| crystal | space group | method | remark | ΔHf [eV atom⁻¹] |
|---|---|---|---|---|
| Cd2Ir2Al3Sn | Cm | PET-MAD-S 1.6 (machine-learned potential) | - | -0.38 |
| Hf3S2SeTe3 | R3 | rVV10 | - | -1.15 |
| V3Rh2Pt | P4/mmm | PET-MAD-S 1.6 (machine-learned potential) | - | -0.46 |
| Pt5Cu | C2/m | r2SCAN | - | -0.08 |
| Pd2PtF9 | P321 | r2SCAN | doubtful: it includes the strain energy of another functional's geometry | -1.35 |
| Mg3RhCu2 | P-3m1 | PBEsol | - | -0.19 |
| NbTi2TeSe5 | Cm | HSE06 | doubtful: it includes the strain energy of another functional's geometry | -1.07 |
| Hf2Ta3NbW2Si4 | Pm | r2SCAN | - | -0.52 |
| In3Ga2As3Sb2 | Imm2 | r2SCAN+D3(BJ)+SOC | doubtful: it includes the strain energy of another functional's geometry | -0.27 |
| Cd2GeAs4 | Pnma | r2SCAN+rVV10+SOC | doubtful: it includes the strain energy of another functional's geometry | -0.13 |
| Sb3Se2S | P1 | PET-MAD-S 1.6 (machine-learned potential) | doubtful: it includes the strain energy of another functional's geometry | -0.09 |
| Ru2PtCuAl2 | P4/mmm | vdW-DF-cx | doubtful: it includes the strain energy of another functional's geometry | -0.36 |
| Y4Hf2As3P3 | Cm | PET-OMat-S (machine-learned potential) | - | -1.44 |
| K4Ag3AuC8 | Fmmm | r2SCAN | - | 0.24 |
| TaV2Co5 | I4/mmm | PBEsol | - | -0.20 |
| ZrPtAl | P-62m | rev-vdW-DF2 | doubtful: it includes the strain energy of another functional's geometry | -1.07 |